First-principles data

amorphous WO3 with 4.1 OH per nm² (a model of tungsten's native oxide) versus methylated amorphous SiO2 (a model of SiOCH), with 2.8 Si-CH3 and 1.4 OH per nm², initial uptake of bis(ethylcyclopentadienyl)ruthenium after the inhibitor bis(dimethylamino)dimethylsilane (100 Pa; a full layer wherever it stays), precursor at 10 Pa by transition-state theory on r2SCAN+rVV10 (no better than guessing on published processes) (remark: this method missed its lab check on sticking probabilities; first steps on ideal surfaces, not a film's selectivity; one patch of a glass that a learned potential made; the slab may have a lower form; this approach missed its lab check on selectivity; uptake on SiOCH may be too high; uptake on oxidised W may be too low) => decimal log of the ratio of uptake rates on oxidized W and on SiOCH at 150 °C -25.9, decimal log of the ratio of uptake rates on oxidized W and on SiOCH at 250 °C -22.0, decimal log of the ratio of uptake rates on oxidized W and on SiOCH at 350 °C -19.2